Computed values

We ran r2SCAN+SOC on trigonal Cs₂RhAgH₆ (P-3m1) and found that its valence spin splitting is 0.00 meV, its valence spin splitting coefficient α is 0.00 eV Å, its conduction spin splitting is 0.00 meV and its conduction spin splitting coefficient α is 0.00 eV Å.

When LiYOTe (P4/nmm) is calculated with r2SCAN+SOC, the valence spin splitting is 0.00 meV, the valence spin splitting coefficient α is 0.00 eV Å, the conduction spin splitting is 0.00 meV and the conduction spin splitting coefficient α is 0.00 eV Å.

When tetragonal CsReO₂F₄ (P-42₁m) is calculated with r2SCAN+SOC, the valence spin splitting is 2 meV and the conduction spin splitting is 76 meV.

We ran r2SCAN+SOC on monoclinic NaSn₂SbCl₈ (P2/m) and found that its valence spin splitting is 0.00 meV, its valence spin splitting coefficient α is 0.00 eV Å, its conduction spin splitting is 0.00 meV and its conduction spin splitting coefficient α is 0.00 eV Å.

When C7H11LaN10O6 (I212121) is calculated with r2SCAN+SOC, the valence spin splitting is 0.00 meV and the conduction spin splitting is 0.00 meV.

When triclinic ZrS₂Br₂ (P-1) is calculated with r2SCAN+SOC, the valence spin splitting is 0.00 meV, the valence spin splitting coefficient α is 0.00 eV Å, the conduction spin splitting is 0.00 meV and the conduction spin splitting coefficient α is 0.00 eV Å.

When monoclinic RuAsTe (P2₁/c) is calculated with r2SCAN+SOC, the valence spin splitting is 0.00 meV, the valence spin splitting coefficient α is 0.00 eV Å, the conduction spin splitting is 0.00 meV and the conduction spin splitting coefficient α is 0.00 eV Å.

When monoclinic KGeClF₂ (P2₁/m) is calculated with r2SCAN+SOC, the valence spin splitting is 0.00 meV, the valence spin splitting coefficient α is 0.00 eV Å, the conduction spin splitting is 0.00 meV and the conduction spin splitting coefficient α is 0.00 eV Å.

We ran r2SCAN+SOC on cubic Cs₂PbZnCl₆ (Fm-3m) and found that its valence spin splitting is 0.00 meV, its valence spin splitting coefficient α is 0.00 eV Å, its conduction spin splitting is 0.00 meV and its conduction spin splitting coefficient α is 0.00 eV Å.

When monoclinic C₁₉H₁₉FeN (P2₁) is calculated with r2SCAN+SOC, the valence spin splitting is 0.00 meV and the conduction spin splitting is 0.00 meV.

When monoclinic Ca₂PtSnO₆ (P2₁/c) is calculated with r2SCAN+SOC, the valence spin splitting is 0.00 meV, the valence spin splitting coefficient α is 0.00 eV Å, the conduction spin splitting is 0.00 meV and the conduction spin splitting coefficient α is 0.00 eV Å.

When trigonal WMoTe₂Se₂ (P3m1) is calculated with r2SCAN+SOC, the valence spin splitting is 430 meV and the conduction spin splitting is 18 meV.